First-principles data

When the aqueous cleavage of the Zr-N bond of ZrF3-NH2 (a cluster model of the oxidised surface of a nitride of Zr) by OH⁻ (3 further explicit waters, etchant at 1 mol/L, hydrolysis) is calculated with DLPNO-CCSD(T)/CBS//B3LYP-D4 plus ωB97M-V/SMD solvation (remark: this method missed its lab check; the change with temperature is unreliable; the metal has fewer neighbors than in many solids, so may react far more easily than its film; the metal may hold too few waters; ωB97M-V's barriers on metals are below measured ones), the log10(k_Eyring/s⁻¹) per bond at 80 °C with 1 mol/L etchant is 5.2. When one N atom on free-standing graphene with a divacancy (where it lands) is calculated with r²SCAN+rVV10 (remark: bonds of the sheet break open; the spin state depends on the k-mesh), the net spin magnetisation is 1 μB. When the point defect Sc_Mg in B1 MgO (charge +1, atom: O with 1 Sc at 2.10 Å and 5 Mg at 2.12 to 2.14 Å, 2.1 Å from the defect) is calculated with PBEsol ΔSCF on r²SCAN geometries (remark: such values missed their lab check), the O 1s core-level shift relative to the perfect crystal is 0.66 eV. When the F_C-C_Si complex in 4H-SiC (polytype: 4H, defect charge: +2, total spin: 1/2, Si site: hexagonal, C site: quasi-cubic, approx. defect point group: Cs) is calculated with r²SCAN on HSE06 geometries, the total carbon spin population is 0.67 electrons, the total fluorine spin population is 0.03 electrons and the total silicon spin population is 0.30 electrons. When the reaction Al(C2H5)2(acac)* → Al(C2H5)2* + acac* on Al-terminated Ni2Al3(10-11) (acac: acetylacetonate) is calculated with r²SCAN+rVV10//rev-vdW-DF2 (remark: the same calculation in rev-vdW-DF2 missed its lab check; no saddle was found on the path), the energy of the highest point on the proposed path relative to the adsorbed reactant is 1.19 eV and the energy of the highest point on the proposed path relative to the gas-phase reactant is -1.79 eV. When the reaction Si-H + H2S → Si-SH + H2 of one molecule with one Si-H bond in hydrogenated amorphous silicon (a-Si:H) containing 10% hydrogen (H12Si108 supercell) (one 1.49 Å bond taken as representative, with the attacked Si bonded to 2 H and 2 Si and the leaving H bonded to 1 Si) is calculated with PBE0-D3(BJ) on r²SCAN+rVV10 geometries (remark: barely checked against measurements; a learned potential made the glass; probably about 0.2 eV too low, to judge by coupled cluster on molecules), the activation energy relative to the molecule's lowest-energy state next to the bond is 1.53 eV. We ran B2GP-PLYP-D3(BJ)//ωB97X-D3(BJ) on the gas-phase dissociative electron attachment e⁻ + Ti(NMe2)3(OSiH3) → Ti(NMe2)2(OSiH3)⁻ + NMe2 (remark: not checked against measurements; a ground state's spin is unsure) and found that its 0 K thermochemical threshold energy is 3.42 eV. When HCOOH(ads) → HCOO(ads) + H(ads) on Ru(10-15) at a PhEt precoverage of 1.8 nm⁻² (1.69 nm² cell, PhEt: ethylbenzene) is calculated with optB88-vdW//rev-vdW-DF2 (remark: the same calculation in rev-vdW-DF2 missed its lab check on clean surfaces' barriers; the clean surface's cell may differ in width), the change in transition-state energy from the clean surface, with both energies relative to the gas is 0.17 eV. We ran DLPNO-CCSD(T)/CBS//B3LYP-D4 plus ωB97M-V/SMD solvation on aqueous-phase Si–C bond cleavage by H2O in a Si(CH3)(OH)2-CH3 cluster model of low-k organosilicate glass (3 additional explicit waters, pure water, dissociative mechanism) (remark: this method missed its lab check; no saddle was found, so a constrained structure stands in for it) and found that its Gibbs free energy change ΔG on going from the separated reactants to the second TS (Si–O bond formation) at 25 °C is 119.2 kJ mol⁻¹. When the gas-phase protolysis Ir(EtCp)(CO)2 + N2H4 → Ir(NH2NH)(CO)2 + EtCpH (EtCpH: 1-ethylcyclopentadiene) is calculated with transition-state theory with Eckart tunneling on PW6B95-D3(BJ)//ωB97X-D3(BJ) (remark: the same calculation in ωB97M-V missed its lab check on rates), the log10 of the high-pressure-limit rate constant (cm³ molecule⁻¹ s⁻¹) at 100 °C is -31.0, the log10 of the high-pressure-limit rate constant (cm³ molecule⁻¹ s⁻¹) at 200 °C is -27.6, the log10 of the high-pressure-limit rate constant (cm³ molecule⁻¹ s⁻¹) at 300 °C is -25.3 and the log10 of the high-pressure-limit rate constant (cm³ molecule⁻¹ s⁻¹) at 400 °C is -23.7. We ran PBEsol on HSE06 geometries on the point defect Os_Ti in tetragonal SrTiO3 (I4/mcm, tetragonal) (charge +1, spin 3/2, about C1 symmetry, nucleus: Ti with 6 O at 1.87 to 2.04 Å, 3.93 Å from the atom with the most spin, mean of 3 alike) (remark: not checked against measurements; some of the distortion may be the host's own) and found that its e²qQ/h of ⁴⁷Ti is 10.0 MHz. We ran r²SCAN-D4//ωB97X-D3(BJ) on the gas-phase oxidative addition Ir(EtCp)(CO) + CH3OH → IrH(CH3O)(EtCp)(CO) (remark: the same calculation in ωB97M-V missed its lab check on transition metals' reaction enthalpies; strong spin-orbit coupling is left out) and found that its ΔH of reaction at 298 K is -153.3 kJ mol⁻¹. When a short-circuited capacitor of monoclinic P21/c Hf0.5Zr0.5O2 (001) between O-terminated IrO2(100) electrodes (8 cation planes thick, ordered alloy, clamped to the polar phase's lattice, twofold axis a along the polar phase's long axis, rutile IrO2 strained to fit the film, abrupt single-domain model) is calculated with PBEsol on r²SCAN+rVV10 geometries (remark: the same calculation in HSE06 missed its lab check), the mean electron SBH of the two contacts is 2.03 eV and the E_F − E_VBM (mean of both interfaces) is 1.76 eV. We ran DD-PBE0 on HSE06 geometries on Ga on Zr's site next to N on O's site in monoclinic ZrO2 (P21/c) (charge +1, spin 1/2, on the O site with 3 Zr at a mean 2.09 Å, about C1 symmetry, nucleus: O with 1 N at 1.38 Å and 3 Zr at 2.18 to 2.38 Å, 1.38 Å from the atom with the most spin) (remark: this charge is never the stable one) and found that its ¹⁷O Fermi contact term is -13.2 MHz, its axial component of the ¹⁷O hyperfine tensor, (A∥ − A_iso)/2 is -27.4 MHz, its electric quadrupole interaction constant eQV_zz/h of O-17 is -10.8 MHz and its Voronoi atomic spin population ρ is 0.148 electrons. When the point defect Mn_N in Ta4N3 (I4/mmm, tetragonal) (vacancy-ordered rock-salt structure, lowest-energy inequivalent site) is calculated with r²SCAN, the Mn Bader charge is -1.54 e, the Mn magnetic moment is 0 μB, the relaxation volume ΔV_rel is 11.6 Å3 and the minimum Mn-Ta distance is 2.25 Å. We ran PBEsol on HSE06 geometries on the Vac_O-Mg_Al complex in θ-Al2O3 (charge state 0, S = 1/2, at the O site coordinated by 3 Al (mean bond length 1.83 Å) and the Al site coordinated by 6 O (mean bond length 1.93 Å), approximately C1 symmetry) (remark: this charge is never the stable one) and found that its total aluminum spin population is 0.58 electrons, its total magnesium spin population is 0.11 electrons and its total oxygen spin population is 0.32 electrons. We ran RPBE//r²SCAN+rVV10 on the etch step CCl4(g) → CCl3 (on 1 Ag) + Cl (on 3 Ag) (CCl4 breaking its C-Cl bond) on clean Ag(111) (periodic surface cell, 1.15 nm² in area) (remark: not checked against measurements) and found that its ΔE‡ relative to the adsorbed state is 0.32 eV, its E_TS relative to the separated reactants is 0.73 eV, its activation energy of the reverse reaction is 0.80 eV and its overall barrier (largest rise from any state to a later one) is 0.73 eV. We ran RPBE on Li at the Cu(111)/TiN(111) coincidence interface with N-terminated TiN (1 solute per 0.66 nm², 4:3 surface unit cell match, twist angle 30°, TiN strain -2.4% and -2.4%) (remark: not checked against measurements; an idealized interface, with no sites tried inside the TiN) and found that its segregation energy at the most stable site, relative to a substitutional site in bulk Cu (negative = favorable segregation) is -1.10 eV. When substitutional V on the Ti site in amorphous Ti35Al15N50 (averaged over sites) is calculated with PBEsol on r²SCAN geometries (remark: not checked against measurements; a learned potential made the glass; sites were chosen for an easy hop of the host's atom), the jump barrier into an adjacent titanium vacancy is 1.03 eV. When a Ga atom (bonded to 4 O; 3.62 Å from the defect) at an O vacancy holding two H (charge 0; as two H on metals; the missing O was bonded to 1 In, 1 Ga and 1 Zn; nearest metals Zn at 1.8 Å, Ga at 2.1 Å, In at 2.6 Å, Ga at 3.1 Å and Ga at 3.2 Å) in amorphous InGaZnO_x (In/Ga/Zn molar ratio 1/2/1) is calculated with HSE06 on r²SCAN geometries (remark: such values missed their lab check; a learned potential made the glass), the gallium-71 quadrupolar coupling C_Q is 15.8 MHz. When gaseous W(CO)4(PF3) (name: tetracarbonyl(trifluorophosphine)tungsten) is calculated with binary-encounter-Bethe (BEB) theory on G0W0 levels//ωB97X-D3(BJ) (remark: not checked against measurements), the maximum total electron-impact ionization cross section is 23.9 Å² and the electron ionization (EI) cross-section peak energy is 90 eV. When the etch step (*N)3SiF + Cl(g) → (*N)2SiClF + *N• (Cl• breaking the Si-N back bond, from the Si side) on amorphous Si3N4 surface with 4.3 F/nm² and 4.3 NH/nm² (Si centre, initial bonds to F/N/N/N of 1.58/1.73/1.77/1.80 Å, 1.80 Å bond ruptured, surface supercell of 1.16 nm²) is calculated with transition-state theory on HSE06-D3(BJ)//r²SCAN+rVV10 (remark: this method missed its lab check on barriers; a barrierless path may exist; a lower path may exist; for an etchant aimed at that atom, though a free one may go elsewhere; its edge-sharing tetrahedra may be unusually reactive; one patch of a glass that a learned potential made; one site of one small amorphous model; semilocal DFT tends to lower or remove radicals' barriers; the surface is metastable, as it has a lower form; without the halogen atom's spin-orbit coupling), the base-10 logarithm of the reaction rate in s⁻¹ per unoccupied site, starting from the gaseous reactant at 1 Torr and 25 °C is 0.7, the base-10 logarithm of the reaction rate in s⁻¹ per unoccupied site, starting from the gaseous reactant at 1 Torr and 250 °C is 2.3 and the base-10 logarithm of the reaction rate in s⁻¹ per unoccupied site, starting from the gaseous reactant at 1 Torr and 600 °C is 3.3. We ran r²SCAN+rVV10 on a freestanding (111) film of cubic-phase CeO2 (fluorite, space group Fm-3m) with a thickness of 5 cation layers (each surface carrying 3 added HCl per 51 Å²) (remark: not checked against measurements) and found that its cation sublattice layer spacing L1–L2 (L1 at the surface, both faces averaged) is 3.135 Å and its cation sublattice layer spacing L2–L3 (L1 at the surface, both faces averaged) is 3.132 Å. When the Te_As-C_As complex in CuAu-type In0.5Ga0.5As (ordered phase of the alloy, minimum-energy defect configuration at each q) is calculated with HSE (remark: not checked against measurements), the lowest principal value of the force dipole tensor at defect charge q = 0 (positive when it dilates the crystal) is -7.3 eV, the intermediate principal elastic dipole component, charge 0 (sign convention: positive = expansive) is -6.7 eV and the elastic dipole tensor, max. principal value (q = 0, > 0 for expansion) is -5.8 eV.